Calculated properties

Calculations on an O atom (of a hydroxyl; neighbours In at 2.14 Å (which has 5 O), In at 2.37 Å (6 O), In at 2.43 Å (5 O); H at 0.986 Å; 0.99 Å from the defect) at interstitial H (charge +1; as a hydroxyl; nearest metals In at 2.5 Å, In at 2.6 Å, In at 2.8 Å, In at 2.9 Å and Ga at 3.1 Å) in amorphous oxide with a metal composition of In:Ga:Zn = 2:3:1 with HSE06 on r2SCAN geometries (remark: such values missed their lab check; a learned potential made the glass) yield a ¹⁷O quadrupolar coupling constant C_Q of -4.77 MHz and a quadrupolar asymmetry parameter η_Q of 0.46.
With r2SCAN with semicore states, we obtain for an O atom (bonded to 4 In at 2.09 to 2.35 Å) (the lower in coupling of 2 such) in non-crystalline In-Zn oxide of metal composition In:Zn = 2:1 (melt-quench model no. 7, without defects) (remark: such values missed their lab check; a learned potential made the glass) a ¹⁷O quadrupolar coupling constant C_Q of -2.40 MHz.